Calculated properties

Crystal  Case  Functional  Remark  ¹⁷O C_Q [MHz]
amorphous InGaZnO4  O atom (bonded to 1 In, 1 Ga and 2 Zn; 3.01 Å from the defect) at an O vacancy holding one H (charge -1; as H on metal; the missing O was bonded to 3 In; nearest metals In at 1.9 Å, In at 2.0 Å, In at 2.2 Å, Zn at 3.0 Å and In at 3.1 Å)  HSE06 on r²SCAN geometries  such values missed their lab check; a learned potential made the glass; it may ionize in a larger cell; metals trap two of the electrons, and in HSE06 such forms are almost never as stable as charge +1  -2.28
a-In-Zn-O (cation ratio In:Zn = 1:1)  O atom (bonded to 1 In and 3 Zn; 2.77 Å from the defect) at interstitial H (charge -1; as H on metal; nearest metals Zn at 1.7 Å, Zn at 1.8 Å, In at 2.8 Å, Zn at 2.9 Å and Zn at 3.1 Å)  LAK on r²SCAN geometries  such values missed their lab check; a learned potential made the glass; usually not the lowest form at this charge  -2.13